Simulation summary

At the HSE06 hybrid DFT level, O vacancy in the vicinity of the a-SiO₂/a-La₂O₃ interface (4.9 Å into the amorphous La2O3 from interface 1, at a site bonded to 4 La) (remark: one site in one model; the carrier is trapped on other atoms nearby; this method missed its lab check) shows an A_iso(139La) of the atom with the highest spin population, q = -1 of 148.4 MHz.